First-principles data

At the transition-state theory on r2SCAN+rVV10 (no better than guessing on published processes) level, the initial uptake of MoOF4 after the inhibitor acetylacetone (enol) (100 Pa; a full layer wherever it stays) on adsorbate-free TiN(100) paired with non-crystalline SiO2 bearing 4.1 OH per square nanometre (precursor pressure of 10 Pa) (remark: this method missed its lab check on sticking probabilities; first steps on ideal surfaces, not a film's selectivity; one patch of a glass that a learned potential made; the slab has a lower form; this approach missed its lab check on selectivity; uptake on TiN(100) may be too low) shows a log10 of the uptake rate on TiN(100) over that on SiO2 at 250 °C of 0.0.